First-principles data

Compound  Space group  Case  Theory  Remark  Result
tetragonal Cr$_{2}$Pd$_{9}$Zn  P4/mmm, No. 123  -  PBEsol  not the ground state  length of lattice vector a 3.834 angstrom; unit cell dimension c 11.54 angstrom
rhombohedral CdCN$_{2}$  R$\bar{3}$m, No. 166  Fe$_\text{Cd}$, 1 out of 13  HSE06  doubtful: it includes the strain energy of another functional's geometry  substitution energy -0.56 eV
ilmenite-type CdSnO$_{3}$  -  neutral Cd$_\text{i}$, cell size N$_{atoms}$ = 40  r2SCAN  -  maximum displacement of a host atom from its unrelaxed position 0.436 angstrom
monoclinic HfZr$_{3}$S$_{6}$Se$_{2}$  P2/m, No. 10  vanadium incorporated on the Zr sublattice (site 3 of 3), 1 out of 6  HSE06+D3(BJ)  doubtful  calculated maximum gap around the Fermi energy 0.536 eV
monoclinic Cu$_{3}$SnSb  P2$_{1}$/m, No. 11  -  AM05  doubtful: it includes the strain energy of another functional's geometry  ΔE$_{f}$ 0.04 eV per atom
tetragonal CaYPd$_{6}$  P4/mmm, No. 123  neutral V$_\text{Pd}$ (next to 2 Ca, 8 Pd and 2 Y), cell size N$_{atoms}$ = 32  r2SCAN+SOC  -  DOS within ~0.4 eV of E$_{F}$ 0.605 states/eV per atom
Pd2P  Fm-3m  -  rVV10  -  calculated band-gap energy 0.00 eV
trigonal LaIrZn  P31m, No. 157  Ga$_\text{Zn}$, 1 out of 9  HSE06  doubtful: it includes the strain energy of another functional's geometry  substitution energy -0.61 eV
(110) tetragonal Ca$_{3}$ZrPd$_{4}$ surface  P4/mmm, No. 123  4.8-Å-thick slab  r2SCAN  -  specific surface energy 0.85 J m⁻²
MgTi2C  P63/mmc  (11-20) surface, 7.7 Å film  PBEsol  -  specific surface energy 2.21 J m⁻²
orthorhombic MgCdZn$_{2}$Se$_{4}$  Pmm2, No. 25  In$_\text{Mg}$, 1 out of 4  PBEsol  -  substitution energy 2.31 eV
trigonal Mo$_{2}$VSe$_{2}$Te$_{4}$  P3m1, No. 156  neutral Vac$_\text{Se}$ (site 2 of 2), cell size N$_{atoms}$ = 36  HSE06  doubtful: the moment doesn't fit the electron count, so bands are partly filled on this k-mesh  total magnetization of the cell 6.5 μB; maximum spin magnetic moment on a single atom 1.803 μB; calculated highest occupied to lowest unoccupied eigenvalue gap 0.000 eV
tetragonal KAg$_{2}$VO$_{4}$  I$\bar{4}$2m, No. 121  -  r2SCAN+D3(BJ)-ATM  -  directional harmonic mean hole mass ⟨1/m$_{h}$*⟩⁻¹ 1.055 m₀
(100) tetragonal Ru$_{2}$CoAl$_{3}$ surface  P4/nmm, No. 129  8.3-Å-thick slab  SevenNet-0 (machine-learned potential)  -  specific surface energy 2.29 J m⁻²
(100) orthorhombic CrAsTe surface  Pca2$_{1}$, No. 29  12.6-Å-thick slab  r2SCAN  -  maximum spin magnetic moment on a single atom 3.207 μB
(110) tetragonal TaPd surface  P4/nmm, No. 129  11.6-Å-thick slab  r2SCAN  -  mean NN distance 2.641 angstrom; slab thickness d between the centres of the outermost atoms 9.299 angstrom; minimum distance between any two atoms 2.615 angstrom
Sc$_{3}$Pt$_{2}$  -  film with its surfaces parallel to the (10$\bar{1}$0) planes, thickness t ≈ 12 Å  HSE12s  -  electron work function 3.85 eV
Mo7RuN8  P3m1  -  r2SCAN  -  DOS within ~0.4 eV of E$_{F}$ 0.354 states/eV per atom
monoclinic Mg$_{4}$SnSe$_{3}$Te$_{2}$  Cm, No. 8  -  HSE06  -  lowest photon energy hν with α ≥ 10 μm⁻¹ 2.316 eV; R(589 nm) 33.61 %; refractive index at 589 nm 3.755; 589 nm extinction coefficient 0.129; refractive index at 193 nm 1.983; 193 nm extinction coefficient 2.182
Ca2GaAl2  C2/m  Li substituting for Ga, 1 in 6  HSE06  -  substitution energy 1.25 eV
(100) tetragonal Y$_{2}$AuSi$_{2}$ surface  P4/mbm, No. 127  10.2-Å-thick slab  HSE06  doubtful: it includes the strain energy of another functional's geometry  specific surface energy 1.37 J m⁻²
(11$\bar{2}$0) trigonal La$_{3}$Bi$_{2}$S surface  P$\bar{3}$m1, No. 164  4.5-Å-thick slab  HSE06  -  electron work function 2.91 eV
(110) tetragonal Ru$_{3}$PtGeSi$_{3}$ surface  P4mm, No. 99  4.2-Å-thick slab  PBEsol  -  electron work function 4.99 eV
tetragonal IrRh$_{2}$Zn  I$\bar{4}$m2, No. 119  neutral Ir$_\text{Rh}$ (site 1 of 2), cell size N$_{atoms}$ = 32  optPBE-vdW  -  DOS within ~0.4 eV of E$_{F}$ 0.798 states/eV per atom